Within DFT (r2SCAN), Ti8C2N3 (C2/m) (+1.5% biaxial strain in the (001) plane) is found to have an electronic DOS in a window of about ±0.4 eV centered on the Fermi energy of 0.522 states/eV per atom, a strain energy of 6.499 meV/atom and a mean in-plane stress σ∥ (positive = tensile) of 5.871 GPa. Within mBEEF, cesium iron antimonide (CsFeSb) (P4/nmm) (pressure: 8 GPa) is found to have an average volume per atom of 26 Å³ per atom. Within DFT (r2SCAN), calcium magnesium selenide (Ca4MgSe5) (R-3m) is found to have an enthalpy of formation of -2.1 eV atom⁻¹. manganese nickel zinc carbide (Mn2NiZnC) (P4/mmm) (moments aligned in the same direction) was studied in BEEF-vdW, where its max. atomic spin moment ms equals 2.246 μ_B. Within PBEsol+DMFT, titanium tin sulfide (TiSn2S6) (P-31m) is found to have a largest screened d-shell local moment in the paramagnetic phase of 0.004 μ_B and a maximum short-time (τ = 0) d-shell moment of 1.383 μ_B. lutetium copper antimonide (LuCuSb2) (P4/nmm) was studied in hybrid DFT (HSE06), where its enthalpy of formation equals -0.6 eV atom⁻¹. AlN (Fm-3m) (-3% uniaxial strain along [110], other dimensions held) was studied in SCAN+rVV10, where its reciprocal of the direction-averaged inverse hole effective mass equals 0.608 m_0, its strain energy equals 16.95 meV/atom and its σ_uniaxial (tensile > 0) equals -22.38 GPa. Within MS-B86bl, yttrium chromium carbide (Y2Cr2C3) (C2/m) ((001)-plane biaxial strain: +2%, cell clamped out of plane) is found to have an electronic DOS in a window of about ±0.2 eV centered on the Fermi energy of 0.671 states/eV per atom, a strain energy of 11.53 meV/atom and a mean in-plane stress σ∥ (positive = tensile) of 6.562 GPa. Within SevenNet-0 (machine-learned potential), cobalt iron bismuth oxide (CoFeBi2O8) (Cmmm) is found to have an average volume per atom of 13 Å³ per atom. SrFeAlSe4 (P4/nbm) was studied in MACE-MPA-0 (machine-learned potential), where its Hill shear modulus equals 12.15 GPa, its polycrystalline Young's modulus (Hill) equals 31.70 GPa, its elastic stiffness constant C11 equals 43.74 GPa, its elastic stiffness constant C12 equals 23.39 GPa, its elastic stiffness constant C13 equals 14.50 GPa and its elastic stiffness constant C33 equals 50.65 GPa. the Ba-Pd-Zn compound BaPd2Zn (Pmmn) was studied in DFT (PBEsol), where its min. optical phonon freq. at Γ (imag. as negative) equals 50.93 cm⁻¹. Y2Au2ZnHg2 (P-1) (P-1 order with 75% unlike pairs) was studied in DFT (PBEsol) (remark: doubtful: a label or description may not fit the structure that was computed), where its electronic DOS in a window of about ±0.4 eV centered on the Fermi energy equals 0.510 states/eV per atom and its energy relative to the Cm ordering equals 0.213 meV/atom. rubidium silver rhodium fluoride (Rb2AgRhF6) (Fm-3m) was studied in DFT (r2SCAN), where its average volume per atom equals 16 Å³ per atom. the Ni-Zn compound Ni8Zn (I4/mmm) (under uniaxial strain of +1% in the [110] direction) was studied in PET-OMat-S (machine-learned potential), where its strain energy equals 0.469 meV/atom and its σ_uniaxial (tensile > 0) equals 1.380 GPa. Within DFT (PBEsol), the Hf-Zn compound HfZn7 (Fm-3m) is found to have an average volume per atom of 15 Å³ per atom. Within r2SCAN+D4, C2H8BrN (C2/m) is found to have a calculated minimum direct energy gap of 5.577 eV. Within PET-MAD-S 1.6 (machine-learned potential), niobium titanium bismuth antimonide (Nb2Ti2BiSb) (I4mm) is found to have a min. optical phonon freq. at Γ (imag. as negative) of 66.90 cm⁻¹. AgNbO3 (silver niobate) (C2/m) was studied in TM, where its energy at which optical absorption first reaches 10 per micrometre equals 2.872 eV, its spectral reflectance at 589 nm equals 21.73 %, its real part of the complex refractive index at 589 nm equals 2.746, its extinction coefficient at 589 nm equals 0.004, its real part of the complex refractive index at 193 nm equals 2.168 and its extinction coefficient at 193 nm equals 1.125. Within BEEF-vdW, magnesium scandium oxide (Mg2Sc6O) (Fm-3m) is found to have a compression modulus of 62 GPa. the Sc-Ni compound Sc4Ni (I4/m) was studied in DFT (PBEsol), where its electronic DOS in a window of about ±0.2 eV centered on the Fermi energy equals 1.251 states/eV per atom. NbMoSiC3 (P3m1) (ordering with P3m1 symmetry, 43% of pairs unlike) was studied in DFT (r2SCAN), where its average volume per atom equals 12 Å³ per atom. Within DFT (r2SCAN), Li10SiP2Se12 (P42mc) (-0.5% uniaxial strain along [100]) is found to have a strain energy of 0.048 meV/atom and a σ_uniaxial (tensile > 0) of -0.133 GPa. NbMo3Se7Te (P3m1) was studied in r2SCAN+D3(BJ), where its a-axis lattice constant equals 3.372 Å, its cell length c equals 26.08 Å, its density ρ equals 6.864 g/cm3 and its mean distance to the closest neighbouring atom equals 2.561 Å. Within PET-OMAD-S (machine-learned potential), calcium iridium zinc germanide (Ca2Ir4ZnGe3) (P-4m2) is found to have an average volume per atom of 18 Å³ per atom.